Relaxed structures from a DFT study of Sc(N(CH3)2)3 adsorbed on Al/Sc-terminated Al3Sc(111) precovered with 6.9 CH3 per nm²

They can include metastable forms and reference structures, such as a clean host or a free molecule. Learned potentials proposed many of the starting structures, and made any amorphous part.

A slab (Al84C20H60N3Sc29), relaxed in rev-vdW-DF2 with the first 56 atoms held:
196
Lattice="15.3199 0 0 -7.66 13.2674 0 0 0 27.5" pbc="T T F"
Sc 0 0 6
Al 7.66 0 6
Al 2.736 0.948 6
Al 10.396 0.948 6
Sc 5.471 1.895 6
Al 13.131 1.895 6
Al 0.547 2.843 6
Al 8.207 2.843 6
Al 3.283 3.791 6
Sc 10.943 3.791 6
Al -1.641 4.738 6
Al 6.019 4.738 6
Sc 1.094 5.686 6
Al 8.754 5.686 6
Al -3.83 6.634 6
Al 3.83 6.634 6
Al -1.094 7.581 6
Sc 6.566 7.581 6
Al 1.641 8.529 6
Al 9.301 8.529 6
Sc -3.283 9.477 6
Al 4.377 9.477 6
Al -0.547 10.424 6
Al 7.113 10.424 6
Al -5.471 11.372 6
Sc 2.189 11.372 6
Al -2.736 12.32 6
Al 4.924 12.32 6
Al 6.019 0.316 8.364
Al 13.678 0.316 8.364
Al 1.094 1.264 8.364
Sc 8.754 1.264 8.364
Al 3.83 2.211 8.364
Al 11.49 2.211 8.364
Sc -1.094 3.159 8.364
Al 6.566 3.159 8.364
Al 1.641 4.107 8.364
Al 9.301 4.107 8.364
Sc 4.377 5.054 8.364
Al 12.037 5.054 8.364
Al -0.547 6.002 8.364
Al 7.113 6.002 8.364
Al 2.189 6.95 8.364
Sc 9.848 6.95 8.364
Al -2.736 7.897 8.364
Al 4.924 7.897 8.364
Sc 0 8.845 8.364
Al 7.66 8.845 8.364
Al -4.924 9.793 8.364
Al 2.736 9.793 8.364
Al -2.189 10.74 8.364
Sc 5.471 10.74 8.364
Al 0.547 11.688 8.364
Al 8.207 11.688 8.364
Sc -4.377 12.636 8.364
Al 3.283 12.636 8.364
Sc 12.038 0.59 10.749
Al 7.048 1.549 10.69
Sc 2.188 2.489 10.748
Al 12.519 3.444 10.692
Al 2.669 5.342 10.691
Al 8.141 7.234 10.69
Al -1.705 9.128 10.687
Sc 8.755 10.069 10.748
Al 3.764 11.026 10.692
Sc -1.096 11.964 10.75
Al -6.084 12.923 10.692
Al 4.35 0.621 10.771
Al -0.553 1.596 10.775
Al 9.824 2.513 10.775
Al 4.918 3.494 10.773
Al -0.026 4.409 10.776
Sc 7.66 4.381 10.75
Al 10.389 5.385 10.773
Sc -2.189 6.277 10.751
Al 5.446 6.305 10.776
Al 0.541 7.282 10.775
Al -4.404 8.195 10.765
Sc 3.283 8.174 10.75
Al 6.013 9.178 10.774
Al 1.068 10.095 10.774
Al -3.838 11.071 10.76
Al 6.541 11.99 10.775
Al 1.634 12.969 10.774
Al 7.572 0.166 12.988
Al 13.044 2.058 12.986
Al 3.195 3.957 12.985
Al 8.667 5.848 12.987
Al -1.183 7.745 12.99
Al 4.29 9.642 12.989
Al -5.551 11.538 12.983
Al 2.838 0.88 13.123
Al 8.314 2.772 13.127
Al -1.535 4.666 13.126
Al 3.937 6.565 13.126
Al 9.409 8.452 13.108
Sc -3.321 9.517 13.143
Al -0.447 10.354 13.117
Al 5.032 12.249 13.126
Al -2.671 12.267 13.136
Sc 15.286 0.05 13.175
Al 10.465 0.887 13.152
Sc 5.438 1.949 13.166
Al 0.615 2.783 13.151
Sc 10.909 3.841 13.175
Al 6.088 4.681 13.155
Sc 1.059 5.738 13.175
Al -3.759 6.57 13.151
Sc 6.534 7.634 13.174
Al 1.71 8.47 13.153
Al 7.188 10.365 13.155
Sc 2.151 11.424 13.171
C 3.727 1.344 14.982
C 0.475 1.861 15.033
C 9.207 3.219 14.997
C 5.951 3.763 15.038
C -0.646 5.115 14.997
C 11.412 5.666 15.038
C 4.825 7.018 14.997
C 1.559 7.558 15.039
C -4.994 8.921 14.962
C 7.055 9.45 15.04
C 0.446 10.807 14.982
C 5.92 12.698 14.998
C 2.658 13.236 15.034
C -2.801 11.409 15.068
H 4.792 1.141 15.234
H 0.727 0.806 15.276
H 6.199 2.707 15.278
H 10.263 3.002 15.268
H 11.655 4.61 15.285
H 0.411 4.903 15.269
H 1.809 6.503 15.283
H 5.882 6.809 15.269
H 7.3 8.393 15.279
H -3.94 8.707 15.25
H -2.662 10.334 15.311
H 1.504 10.601 15.258
H 2.907 12.18 15.276
H 6.976 12.485 15.272
H 3.456 2.307 15.444
H -5.274 9.886 15.412
H 9.368 0.203 15.539
H 13.298 0.385 15.468
H -0.472 2.096 15.542
H 1.272 2.423 15.547
H 8.659 2.425 15.534
H 5.004 4 15.546
H 8.929 4.175 15.468
H -1.191 4.318 15.531
H 10.463 5.909 15.539
H -0.929 6.069 15.469
H 4.282 6.222 15.534
H 0.607 7.792 15.541
H 4.541 7.974 15.464
H 9.777 8.143 15.521
H 6.11 9.691 15.55
H -0.087 9.993 15.502
H 0.152 11.746 15.477
H -3.762 11.769 15.483
H -1.941 11.944 15.517
H 5.374 11.902 15.533
H 11.112 0.531 15.552
H 3.203 0.56 15.557
H 6.749 4.324 15.551
H -3.112 6.227 15.555
H 2.351 8.124 15.556
H 7.856 10.01 15.55
H 7.326 0.786 16.938
H -1.85 7.924 16.916
H -6.521 12.315 17.04
H 5.591 0.933 17.331
H -0.888 9.353 17.381
H -5.744 10.749 17.396
C 6.558 0.566 17.719
C -1.697 8.682 17.721
Sc -2.896 11.424 17.666
H -4.215 7.756 17.799
C -5.893 11.772 17.784
H 2.251 1.144 17.87
H 0.932 12.081 17.877
N -2.904 9.425 18.014
N -4.626 12.432 18.02
N -1.168 12.424 18.042
C -3.942 8.555 18.524
C 2.834 0.493 18.559
H 6.815 1.195 18.599
H -1.309 8.13 18.604
C 0.086 11.952 18.588
H -6.505 11.684 18.708
H 3.797 0.991 18.753
H -4.856 9.122 18.755
H 0.027 10.884 18.847
H 2.275 0.469 19.518
H -3.626 8.04 19.456
H 0.364 12.501 19.512

A slab (Al84C20H60N3Sc29), relaxed in rev-vdW-DF2 with the first 56 atoms held:
196
Lattice="15.3199 0 0 -7.66 13.2674 0 0 0 27.5" pbc="T T F"
Sc 0 0 6
Al 7.66 0 6
Al 2.736 0.948 6
Al 10.396 0.948 6
Sc 5.471 1.895 6
Al 13.131 1.895 6
Al 0.547 2.843 6
Al 8.207 2.843 6
Al 3.283 3.791 6
Sc 10.943 3.791 6
Al -1.641 4.738 6
Al 6.019 4.738 6
Sc 1.094 5.686 6
Al 8.754 5.686 6
Al -3.83 6.634 6
Al 3.83 6.634 6
Al -1.094 7.581 6
Sc 6.566 7.581 6
Al 1.641 8.529 6
Al 9.301 8.529 6
Sc -3.283 9.477 6
Al 4.377 9.477 6
Al -0.547 10.424 6
Al 7.113 10.424 6
Al -5.471 11.372 6
Sc 2.189 11.372 6
Al -2.736 12.32 6
Al 4.924 12.32 6
Al 6.019 0.316 8.364
Al 13.678 0.316 8.364
Al 1.094 1.264 8.364
Sc 8.754 1.264 8.364
Al 3.83 2.211 8.364
Al 11.49 2.211 8.364
Sc -1.094 3.159 8.364
Al 6.566 3.159 8.364
Al 1.641 4.107 8.364
Al 9.301 4.107 8.364
Sc 4.377 5.054 8.364
Al 12.037 5.054 8.364
Al -0.547 6.002 8.364
Al 7.113 6.002 8.364
Al 2.189 6.95 8.364
Sc 9.848 6.95 8.364
Al -2.736 7.897 8.364
Al 4.924 7.897 8.364
Sc 0 8.845 8.364
Al 7.66 8.845 8.364
Al -4.924 9.793 8.364
Al 2.736 9.793 8.364
Al -2.189 10.74 8.364
Sc 5.471 10.74 8.364
Al 0.547 11.688 8.364
Al 8.207 11.688 8.364
Sc -4.377 12.636 8.364
Al 3.283 12.636 8.364
Sc 12.037 0.591 10.75
Al 7.046 1.55 10.691
Sc 2.188 2.487 10.749
Al 12.518 3.444 10.692
Sc 7.661 4.383 10.748
Al 2.667 5.338 10.689
Sc -2.189 6.276 10.749
Al 8.146 7.234 10.688
Sc 3.283 8.172 10.748
Al -1.709 9.131 10.69
Sc 8.756 10.068 10.744
Al 3.763 11.026 10.691
Sc -1.095 11.965 10.749
Al -6.085 12.922 10.691
Al 4.351 0.618 10.774
Al -0.555 1.596 10.775
Al 9.824 2.513 10.775
Al 4.917 3.495 10.775
Al -0.027 4.408 10.774
Al 10.389 5.388 10.776
Al 5.452 6.308 10.761
Al 0.539 7.285 10.774
Al -4.4 8.199 10.773
Al 6.012 9.181 10.767
Al 1.068 10.095 10.775
Al -3.836 11.074 10.774
Al 6.54 11.992 10.773
Al 1.634 12.969 10.774
Al 7.571 0.166 12.987
Al 13.041 2.058 12.988
Al 3.19 3.953 12.989
Al 8.659 5.852 12.991
Al -1.187 7.746 12.985
Al 4.287 9.64 12.984
Al -5.561 11.535 12.985
Al 2.841 0.877 13.123
Al 8.314 2.774 13.123
Al -1.537 4.667 13.125
Al 6.083 4.687 13.145
Al 3.932 6.554 13.102
Sc 6.535 7.644 13.149
Al 9.408 8.457 13.118
Al -0.443 10.354 13.123
Al 7.185 10.368 13.134
Al 5.03 12.246 13.126
Sc 15.283 0.05 13.175
Al 10.463 0.889 13.153
Sc 5.436 1.95 13.17
Al 0.615 2.782 13.155
Sc 10.906 3.843 13.175
Sc 1.057 5.738 13.167
Al -3.763 6.575 13.155
Al 1.712 8.474 13.151
Sc -3.32 9.529 13.173
Sc 2.152 11.424 13.174
Al -2.667 12.261 13.154
C 3.729 1.332 14.994
C 0.471 1.864 15.038
C 9.203 3.228 14.997
C 5.949 3.757 15.019
C -0.647 5.108 14.998
C 11.412 5.662 15.039
C 4.777 6.998 15.026
C 1.538 7.548 15.019
C -5.033 8.915 14.991
C 7.026 9.417 14.999
C 0.45 10.798 14.993
C -2.81 11.345 15.037
C 5.919 12.685 15
C 2.661 13.24 15.036
H 1.805 6.491 15.242
H 0.718 0.808 15.279
H 4.783 1.109 15.267
H 6.169 2.695 15.261
H 10.256 3.002 15.271
H 11.653 4.604 15.282
H 0.411 4.899 15.268
H 5.848 6.875 15.294
H 7.276 8.364 15.259
H -3.979 8.699 15.271
H -2.57 10.288 15.279
H 1.507 10.584 15.263
H 2.903 12.183 15.28
H 6.976 12.469 15.269
H 4.385 7.954 15.422
H 9.374 0.215 15.542
H 13.299 0.371 15.475
H 3.175 0.543 15.532
H -0.479 2.1 15.541
H 3.456 2.291 15.462
H 8.645 2.44 15.532
H 8.933 4.188 15.466
H -1.189 4.307 15.53
H 6.778 4.289 15.512
H 10.465 5.905 15.545
H -0.933 6.06 15.471
H 4.251 6.127 15.472
H 0.572 7.749 15.508
H 9.735 8.123 15.527
H 6.072 9.654 15.495
H -5.316 9.872 15.458
H -0.092 10 15.529
H 7.811 9.981 15.529
H -3.757 11.589 15.542
H 0.171 11.752 15.468
H 5.372 11.887 15.533
H 11.12 0.53 15.552
H 1.265 2.425 15.556
H 5.026 4.026 15.556
H -3.108 6.219 15.553
H 2.301 8.111 15.586
H -2.01 11.901 15.552
H 8.377 6.653 16.924
H 2.5 4.046 17.004
H 3.25 10.487 17.004
H 7.127 5.436 17.299
H 2.07 5.741 17.359
H 4.926 9.979 17.351
Sc 4.714 7.051 17.631
C 7.634 6.334 17.695
C 3.895 9.96 17.746
C 2.616 4.866 17.752
H 1.371 9.05 17.837
H 4.688 3.165 17.874
H 8.088 8.975 17.874
N 4.005 5.184 18.006
N 6.681 7.376 18.007
N 3.452 8.602 17.989
C 2.109 8.585 18.529
C 4.705 4.042 18.559
H 8.222 6.011 18.582
C 7.339 8.535 18.571
H 2.082 4.532 18.668
H 1.776 7.555 18.728
H 3.886 10.581 18.668
H 5.759 4.285 18.763
H 6.61 9.322 18.817
H 4.251 3.706 19.515
H 7.886 8.285 19.505
H 2.042 9.146 19.485

A slab (Al84C20H60N3Sc29), relaxed in rev-vdW-DF2 with the first 56 atoms held:
196
Lattice="15.3199 0 0 -7.66 13.2674 0 0 0 27.5" pbc="T T F"
Sc 0 0 6
Al 7.66 0 6
Al 2.736 0.948 6
Al 10.396 0.948 6
Sc 5.471 1.895 6
Al 13.131 1.895 6
Al 0.547 2.843 6
Al 8.207 2.843 6
Al 3.283 3.791 6
Sc 10.943 3.791 6
Al -1.641 4.738 6
Al 6.019 4.738 6
Sc 1.094 5.686 6
Al 8.754 5.686 6
Al -3.83 6.634 6
Al 3.83 6.634 6
Al -1.094 7.581 6
Sc 6.566 7.581 6
Al 1.641 8.529 6
Al 9.301 8.529 6
Sc -3.283 9.477 6
Al 4.377 9.477 6
Al -0.547 10.424 6
Al 7.113 10.424 6
Al -5.471 11.372 6
Sc 2.189 11.372 6
Al -2.736 12.32 6
Al 4.924 12.32 6
Al 6.019 0.316 8.364
Al 13.678 0.316 8.364
Al 1.094 1.264 8.364
Sc 8.754 1.264 8.364
Al 3.83 2.211 8.364
Al 11.49 2.211 8.364
Sc -1.094 3.159 8.364
Al 6.566 3.159 8.364
Al 1.641 4.107 8.364
Al 9.301 4.107 8.364
Sc 4.377 5.054 8.364
Al 12.037 5.054 8.364
Al -0.547 6.002 8.364
Al 7.113 6.002 8.364
Al 2.189 6.95 8.364
Sc 9.848 6.95 8.364
Al -2.736 7.897 8.364
Al 4.924 7.897 8.364
Sc 0 8.845 8.364
Al 7.66 8.845 8.364
Al -4.924 9.793 8.364
Al 2.736 9.793 8.364
Al -2.189 10.74 8.364
Sc 5.471 10.74 8.364
Al 0.547 11.688 8.364
Al 8.207 11.688 8.364
Sc -4.377 12.636 8.364
Al 3.283 12.636 8.364
Sc -2.19 6.316 10.63
Sc 12.023 0.605 10.728
Al 7.092 1.567 10.747
Al 12.533 3.499 10.744
Al -0.039 4.427 10.741
Al 2.712 5.342 10.732
Al 5.481 6.34 10.741
Al 8.224 7.261 10.71
Al -4.384 8.223 10.721
Sc 3.275 8.212 10.747
Al 6.033 9.174 10.72
Sc 8.744 10.135 10.745
Al -3.805 10.997 10.711
Al 3.786 11.042 10.731
Sc -1.064 11.999 10.74
Al 4.382 0.62 10.775
Al -0.562 1.592 10.801
Sc 2.175 2.52 10.796
Al 4.952 3.456 10.761
Sc 7.657 4.416 10.751
Al 10.39 5.37 10.756
Al 0.539 7.25 10.756
Al -1.656 9.137 10.755
Al 1.053 10.102 10.768
Al 6.57 12.049 10.758
Al -6.008 12.923 10.805
Al 1.672 12.943 10.753
Al 9.876 2.555 10.869
Al 12.993 2.077 12.942
Al 11.427 6.639 12.908
Al 3.979 6.668 13.015
Al -1.13 7.579 13.041
Al 1.592 8.39 13.047
Al 9.38 8.503 12.983
Al 4.302 9.613 13.013
Al -2.806 12.107 12.951
Al 7.635 0.125 13.053
Al 2.873 0.94 13.083
Al 0.416 2.792 13.134
Al 8.331 2.863 13.09
Al 3.252 3.924 13.056
Al -1.599 4.768 13.114
Sc 1.102 5.673 13.133
Al 8.732 5.86 13.052
Sc 6.566 7.623 13.091
Al 7.041 10.339 13.067
Al 5.03 12.351 13.073
Al 10.425 0.919 13.25
Sc 5.478 1.889 13.19
Al 6.053 4.68 13.155
Al -0.506 10.376 13.178
Sc 2.142 11.346 13.157
Sc -7.627 13.254 13.241
Al -5.457 11.35 13.255
Sc -3.274 9.323 13.439
Sc 10.951 4.002 13.727
C 6.754 0.437 14.945
C 2.404 4.41 14.934
C 4.883 7.057 14.903
C 1.427 7.459 14.939
C 7.175 9.348 14.936
C 3.539 10.06 14.93
C 3.699 1.249 14.994
C 0.469 10.92 14.994
C 5.791 12.662 15
C 0.17 2.064 15.067
C 8.869 3.23 15.067
C 5.869 4.077 15.144
H 1.316 4.515 15.127
H 5.928 6.762 15.136
C -6.076 12.079 15.123
H 0.768 6.594 15.16
H 7.222 8.262 15.164
H 1.139 11.778 15.201
C 10.467 0.484 15.286
H 6.293 1.356 15.339
H 4.319 2.099 15.327
H 8.149 9.695 15.3
H 3.133 11.029 15.261
H 6.828 12.437 15.307
H -1.555 12.883 15.283
H -6.465 13.093 15.324
H -0.278 1.103 15.358
H -0.573 2.8 15.415
H 2.638 3.469 15.447
H 4.688 8.004 15.416
H 0.86 8.257 15.443
H 2.928 9.291 15.416
H 4.521 10.035 15.427
H 4.107 0.339 15.453
H 13.154 0.341 15.472
H 7.684 0.364 15.53
H 2.737 1.437 15.495
H 8.247 2.458 15.544
H 9.865 3.031 15.496
H 6.154 3.073 15.487
H 8.529 4.196 15.457
H 2.896 5.204 15.512
H 4.32 6.29 15.451
Sc -2.603 6.599 15.515
H 2.36 7.31 15.502
H -0.462 11.233 15.483
H 5.228 11.869 15.513
H 4.879 4.293 15.562
H 6.407 9.757 15.613
H 0.853 10.074 15.579
H -5.073 12.116 15.577
H 3.078 12.744 15.628
H 11.235 1.145 15.716
H 1.061 2.184 15.698
H 6.587 4.739 15.653
N -3.361 8.691 15.679
H 8.646 11.386 15.727
H 9.515 0.744 15.765
N 11.444 4.791 15.8
H 9.873 8.336 15.856
H 9.866 6.203 15.961
H 12.816 3.201 16.1
H -1.348 9.252 16.07
H -2.507 10.619 16.085
H -0.289 4.782 16.322
C -2.369 9.548 16.349
H -4.943 9.971 16.345
C -4.648 8.906 16.351
C 10.467 5.534 16.6
C 12.039 3.752 16.652
H 11.277 3.02 16.995
H 9.764 4.867 17.135
N -1.414 6.353 17.148
C -0.366 5.363 17.254
H 10.958 6.141 17.399
H -4.611 8.597 17.419
H 0.63 5.817 17.452
H -2.449 9.488 17.451
H 12.505 4.184 17.557
H -0.555 4.637 18.076
C -1.604 7.022 18.417
H -2.494 7.67 18.403
H -0.736 7.656 18.702
H -1.749 6.29 19.242

A slab (Al84C20H60N3Sc29), relaxed in rev-vdW-DF2 with the first 56 atoms held:
196
Lattice="15.3199 0 0 -7.66 13.2674 0 0 0 27.5" pbc="T T F"
Sc 0 0 6
Al 7.66 0 6
Al 2.736 0.948 6
Al 10.396 0.948 6
Sc 5.471 1.895 6
Al 13.131 1.895 6
Al 0.547 2.843 6
Al 8.207 2.843 6
Al 3.283 3.791 6
Sc 10.943 3.791 6
Al -1.641 4.738 6
Al 6.019 4.738 6
Sc 1.094 5.686 6
Al 8.754 5.686 6
Al -3.83 6.634 6
Al 3.83 6.634 6
Al -1.094 7.581 6
Sc 6.566 7.581 6
Al 1.641 8.529 6
Al 9.301 8.529 6
Sc -3.283 9.477 6
Al 4.377 9.477 6
Al -0.547 10.424 6
Al 7.113 10.424 6
Al -5.471 11.372 6
Sc 2.189 11.372 6
Al -2.736 12.32 6
Al 4.924 12.32 6
Al 6.019 0.316 8.364
Al 13.678 0.316 8.364
Al 1.094 1.264 8.364
Sc 8.754 1.264 8.364
Al 3.83 2.211 8.364
Al 11.49 2.211 8.364
Sc -1.094 3.159 8.364
Al 6.566 3.159 8.364
Al 1.641 4.107 8.364
Al 9.301 4.107 8.364
Sc 4.377 5.054 8.364
Al 12.037 5.054 8.364
Al -0.547 6.002 8.364
Al 7.113 6.002 8.364
Al 2.189 6.95 8.364
Sc 9.848 6.95 8.364
Al -2.736 7.897 8.364
Al 4.924 7.897 8.364
Sc 0 8.845 8.364
Al 7.66 8.845 8.364
Al -4.924 9.793 8.364
Al 2.736 9.793 8.364
Al -2.189 10.74 8.364
Sc 5.471 10.74 8.364
Al 0.547 11.688 8.364
Al 8.207 11.688 8.364
Sc -4.377 12.636 8.364
Al 3.283 12.636 8.364
Sc 12.036 0.591 10.749
Al 7.047 1.551 10.69
Al 12.52 3.446 10.691
Sc 7.66 4.385 10.747
Al 2.67 5.339 10.693
Al 8.141 7.237 10.691
Al -1.707 9.131 10.691
Al 3.767 11.023 10.687
Sc -1.094 11.965 10.747
Al -6.084 12.921 10.692
Al 4.352 0.618 10.776
Al -0.554 1.597 10.775
Sc 2.189 2.487 10.751
Al 9.825 2.519 10.765
Al 4.918 3.492 10.775
Al -0.025 4.409 10.777
Al 10.39 5.39 10.774
Sc -2.188 6.278 10.751
Al 5.446 6.304 10.776
Al 0.54 7.281 10.774
Al -4.402 8.201 10.777
Sc 3.282 8.173 10.751
Al 6.012 9.178 10.775
Al 1.066 10.092 10.768
Sc 8.755 10.069 10.75
Al -3.836 11.074 10.775
Al 6.54 11.99 10.773
Al 1.632 12.967 10.759
Al 7.577 0.167 12.982
Al 13.044 2.063 12.985
Al 3.196 3.954 12.988
Al 8.667 5.854 12.985
Al -1.179 7.749 12.988
Al 4.288 9.639 12.99
Al -5.558 11.539 12.989
Al 2.842 0.878 13.128
Al 10.453 0.894 13.125
Al 8.316 2.774 13.11
Al -1.534 4.669 13.127
Al 3.936 6.562 13.126
Al 9.409 8.462 13.126
Al -0.441 10.359 13.117
Sc 2.153 11.418 13.144
Al 5.025 12.242 13.115
Sc 15.281 0.05 13.172
Sc 5.438 1.947 13.175
Al 0.616 2.783 13.157
Sc 10.908 3.842 13.171
Al 6.09 4.678 13.155
Sc 1.06 5.737 13.176
Al -3.759 6.576 13.156
Sc 6.531 7.633 13.175
Al 1.712 8.468 13.152
Sc -3.314 9.531 13.175
Al 7.183 10.366 13.153
Al -2.663 12.262 13.155
C 3.736 1.326 14.998
C 0.472 1.87 15.041
C 9.211 3.242 14.974
C 5.952 3.76 15.039
C -0.642 5.122 14.997
C 11.417 5.663 15.039
C 4.829 7.012 14.996
C 1.57 7.569 15.043
C -5.022 8.915 14.997
C 7.034 9.458 15.038
C 0.483 10.822 14.969
C -2.79 11.343 15.038
C 5.901 12.714 14.981
C 10.328 0.021 15.065
H 1.549 10.604 15.211
H 0.701 0.809 15.282
H 4.791 1.108 15.272
H 6.19 2.702 15.281
H 10.253 3.002 15.278
H 11.65 4.603 15.282
H 0.413 4.902 15.27
H 1.806 6.511 15.287
H 5.884 6.793 15.268
H 7.268 8.4 15.284
H -3.966 8.701 15.27
H -2.548 10.285 15.278
H 2.983 12.252 15.311
H 6.95 12.48 15.267
H 13.307 0.425 15.417
H 8.938 4.2 15.445
H 9.326 0.233 15.481
H 3.187 0.532 15.534
H 11.089 0.705 15.489
H -0.472 2.123 15.547
H 3.458 2.282 15.468
H 8.631 2.461 15.495
H 5.006 4.005 15.546
H -1.194 4.332 15.536
H 10.471 5.91 15.545
H -0.917 6.08 15.464
H 4.279 6.219 15.532
H 0.622 7.816 15.545
H 4.552 7.968 15.468
H 9.75 8.123 15.535
H 6.088 9.709 15.541
H -5.302 9.873 15.464
H -0.042 10.026 15.525
H 0.218 11.773 15.46
H -1.984 11.897 15.547
H 5.328 11.959 15.548
H 1.278 2.417 15.557
H 6.754 4.315 15.553
H -3.101 6.213 15.557
H 2.371 8.124 15.557
H 7.835 10.012 15.554
H -3.731 11.588 15.554
H 3.954 9.837 16.93
H 6.634 0.543 16.993
H 12.709 2.865 17.049
H 2.305 10.395 17.324
H 7.906 1.737 17.371
H 13.037 1.168 17.491
Sc 10.316 0.01 17.674
C 3.339 10.348 17.71
C 7.391 0.84 17.758
C 12.521 2.085 17.824
H 10.535 3.888 17.784
H 5.906 11.146 17.867
H -0.762 11.468 17.885
N 11.108 1.847 18.029
N 3.842 11.667 18.026
N 0.671 13.044 18.042
C 10.448 3.045 18.505
H 3.327 9.672 18.593
C 5.178 11.598 18.578
C -0.008 11.888 18.589
H 6.821 1.156 18.658
H 13.033 2.431 18.748
H 9.376 2.864 18.678
H 0.707 11.086 18.829
H 5.549 12.601 18.84
H 10.882 3.401 19.463
H 5.213 10.98 19.5
H -0.554 12.135 19.524
